Computed values

(112)-oriented MnPtSi surface (space group Pnma, No. 62)
functional: r2SCAN
surface energy: 1.34 J/m2

GaS (space group C2/m)
functional: the study of doping limits (r2SCAN+rVV10, against HSE06's band edges)
p-type doping limit above the valence-band top: -0.16 eV

Fe3Rh4Al (space group Im-3m, No. 229)
functional: r2SCAN
volume: 13.4 Å³/atom

delta-MoN (space group P6_3mc, No. 186)
functional: r2SCAN
density: 9.09 g/cm³
cohesive energy: 5.72 eV/atom
states at Fermi level: 0.34 per eV per atom
experiment: MoN (hexagonal): density 9.2 g/cm³ (298 K)

Li2NbO3 (space group Immm, No. 71)
functional: r2SCAN+rVV10
calculated band gap: 0.00 eV

(10-10)-oriented Mg32TeSe25S6 surface (space group P-6m2, No. 187)
functional: r2SCAN
surface energy: 0.63 J/m2

ScAl2 (space group P6/mmm, No. 191)
functional: r2SCAN
mean energy of a set of vacancies: 1.56 eV

skippenite (Bi2TeSe2) (space group R-3m, No. 166), neutral tellurium vacancy (V_Te), tellurium chemical potential at its upper limit
functional: r2SCAN+D4
formation energy: 2.12 eV

Mg4Zn3O7 (space group P6_3, No. 173), hydrogen interstitial defect (H_i)
functional: r2SCAN, against HSE06's band edges
defect's donor level, below the conduction-band bottom: 0.25 eV
defect's deepest level, from the nearer band edge: 0.25 eV
defect's acceptor level, above the valence-band top: 3.75 eV
formation energy of interstitial H⁺ at the valence-band top, from H2 gas: -1.29 eV

NaGd2O2 (space group I4/mmm, No. 139)
functional: r2SCAN+rVV10
magnetic moment: 0.00 μB/atom

LiAlTa2WO10 (space group P-42_1m, No. 113)
functional: HSE06
calculated band gap: 4.38 eV

CsBa2Mo2ReO12 (space group C2/c, No. 15)
functional: r2SCAN
density: 5.01 g/cm³
energy above competing phases: 16 meV/atom
cohesive energy: 5.71 eV/atom

(011)-oriented Nb4PtZn2 surface (space group Cmmm, No. 65)
functional: r2SCAN
work function: 4.11 eV

HfW2O8 (space group P2_13, No. 198)
functional: HSE06
calculated band gap: 5.46 eV

Ni3Ga2GeSi3 (space group P3m1), (11-20) surface, no spin
functional: r2SCAN
work function: 4.72 eV

KLa2AsSe2 (space group P-3m1)
functional: r2SCAN+rVV10
volume: 31.0 Å³/atom

(001)-oriented Ba4Bi2RhIrO10 surface (space group C2, No. 5)
functional: r2SCAN
remark: from the mean of two faces 0.7 eV apart
semilocal ionisation energy: 2.25 eV
semilocal electron affinity: 1.84 eV

CoOs2Au2Al4 (space group I4mm, No. 107)
functional: r2SCAN
formation energy: -0.43 eV/atom

Co3NiCu8 (space group P-3m1, No. 164)
functional: r2SCAN
magnetic moment: 0.00 μB/atom

CsY10O10 (space group P4/nmm, No. 129)
functional: r2SCAN+rVV10
volume: 23.5 Å³/atom

Ni2VSn (space group Cmcm, No. 63)
functional: r2SCAN
density: 7.63 g/cm³
cohesive energy: 4.36 eV/atom
states at Fermi level: 0.511 per eV per atom

MnRuIrSn (space group F-43m, No. 216)
functional: r2SCAN
bulk modulus: 210 GPa

(110)-oriented LiPrSi2O6 surface (space group C2/c, No. 15)
functional: r2SCAN
remark: 4f levels left out
ionization potential: 7.50 eV

(11-20)-oriented RbTaF6 surface (space group R-3, No. 148)
functional: r2SCAN
ionization potential: 10.12 eV

SrCa3Ni13 (space group R3m, No. 160)
functional: r2SCAN
elongation of the equilibrium shape: 1
flatness of the equilibrium shape: 2.9
share of the equilibrium shape on its main form of face: 60 %
mean surface energy of the equilibrium shape: 0.84 J/m²
formation energy of a 5 nm particle: 0.131 eV per atom

(0001)-oriented SrZr2N3 surface (space group P-3m1, No. 164)
functional: PBEsol
surface energy: 1.31 J/m2

Ti7Ta2Sn2C6As2 (space group P2/m, No. 10)
functional: PBEsol
magnetic moment: 0.00 μB/atom

Mg11InSe4S8 (space group P1)
functional: r2SCANh
calculated band gap: 1.30 eV

PdIrO4 (space group P2/m), (10-1) surface
functional: r2SCAN
work function: 6.90 eV

OsO2 (space group P4_2/mnm, No. 136), face: (0 0 1)
functional: r2SCAN
share of the equilibrium shape on {001}: 0.0 %

Sr3O2Te (space group Immm, No. 71)
functional: r2SCAN+rVV10
density: 4.94 g/cm³
energy above competing phases: 31 meV/atom
cohesive energy: 5.00 eV/atom

Mn13Ge2I24 (space group P-3)
functional: r2SCAN+U+rVV10
bulk modulus: 19 GPa